{"formula": "an extra Ag atom in borosilicate glass with four B to 15 Si", "case": "charge -1, Fermi level at mid-gap, mean over cells' lowest sites", "xc": "PBEsol on r2SCAN geometries", "remark": "not checked against measurements; the glass is a bond-switching model", "insertion energy relative to bulk Ag [eV]": 4.27, "dissolution energy with respect to a free Ag atom [eV]": 1.18}
{"formula": "RuO2", "sg": "P42/mnm", "case": "interstitial Cl, most stable site, Cl takes a site of O and pushes that atom out, Cl next to 3 Ru and 8 O, host O displaced off the lattice sites, Cl taken from Cl2 gas", "xc": "r2SCAN", "remark": "not checked against measurements; run without spin, though r2SCAN would give the crystal moments", "energy of solution ΔE_sol (ZPE not included) [eV]": 5.16, "E_sol (with ZPE) [eV]": 5.21}
{"formula": "an extra Ag atom in amorphous GeSe", "case": "charge +1, Fermi level at mid-gap, mean over cells' lowest sites", "xc": "PBEsol on r2SCAN geometries", "remark": "not checked against measurements; a learned potential made the glass", "insertion energy relative to bulk Ag [eV]": 0.05, "dissolution energy with respect to a free Ag atom [eV]": -3.04}
{"formula": "cubic ZrN", "sg": "Fm-3m", "case": "Cd_Zr, chemical potentials bounded by the elemental phases or spontaneous vacancy formation, competing compounds not considered", "xc": "RPBE on r2SCAN geometries", "remark": "not checked against measurements", "solution energy of Cd under Zr-rich conditions, relative to bulk Cd [eV]": 4.19, "solution energy of Cd under N-rich conditions, relative to bulk Cd [eV]": 2.22}
{"formula": "hexagonal VN", "sg": "P-6m2", "case": "Ti_V", "xc": "r2SCAN", "remark": "not checked against measurements", "heat of solution of titanium (references: bulk Ti and bulk V) [eV]": -0.25}
{"formula": "tetragonal Ta4N3", "sg": "I4/mmm", "case": "Cd_N, ordered-vacancy NaCl-type structure, most stable of the symmetry-inequivalent sites", "xc": "r2SCAN", "remark": "not checked against measurements; the ideal crystal is unstable in this method", "Cd impurity formation energy, referenced to bulk Cd and N2 [eV]": 9.94}
{"formula": "hexagonal TaN", "sg": "P-62m", "case": "Br_i, most stable configuration, Br on the site of a displaced N atom, 5 Ta and 4 N neighboring Br, host N left off lattice positions, Br from HBr with H2 evolution", "xc": "r2SCAN+rVV10 on rescaled r2SCAN geometries", "remark": "not checked against measurements; the small cell strains the interstitial, raising its energy", "energy of solution ΔE_sol (ZPE not included) [eV]": 9.46, "ΔE_sol (with r2SCAN ZPE correction) [eV]": 9.49}
{"formula": "trigonal V2N", "sg": "P-31m", "case": "Cr_V, chemical potentials bounded by the elemental phases or spontaneous vacancy formation, competing compounds not considered", "xc": "r2SCAN", "remark": "not checked against measurements", "solution energy of Cr under V-rich conditions, relative to bulk Cr [eV]": 1.17, "solution energy of Cr under N-rich conditions, relative to bulk Cr [eV]": -0.48}
{"formula": "hexagonal NbSi2", "sg": "P6222", "case": "Ir_Nb, chemical potentials bounded by the elemental phases or spontaneous vacancy formation, competing compounds not considered", "xc": "optB86b-vdW on r2SCAN geometries", "remark": "not checked against measurements", "solution energy of Ir under Nb-rich conditions, relative to bulk Ir [eV]": 1.22, "solution energy of Ir under Si-rich conditions, relative to bulk Ir [eV]": -0.38}
{"formula": "a-ZrSiO4", "case": "one Ne atom, energetically preferred site in one glass model, centered 2.52 Å from the nearest atom of the unperturbed network, closest approach Ne–O at 2.59 Å", "xc": "r2SCAN+rVV10", "remark": "not checked against measurements; a learned potential made the glass", "solution energy (relative to the free gas, negative if bound) [eV]": -0.03, "zero-point vibrational energy (ZPVE) correction to the solution energy [eV]": 0.02}
{"formula": "nickel interstitial in amorphous TiO2", "case": "charge q = +3, E_F − E_VBM = E_g/2, mean of the per-cell minimum-energy sites", "xc": "PBEsol on r2SCAN geometries", "remark": "not checked against measurements; a learned potential made the glass", "insertion energy relative to bulk Ni [eV]": -0.19, "dissolution energy with respect to a free Ni atom [eV]": -5.65}
{"formula": "hexagonal Hf", "sg": "P63/mmc", "case": "Fe_i", "xc": "PBEsol on r2SCAN geometries", "remark": "not checked against measurements", "heat of solution of Fe from bulk iron [eV]": 1.43}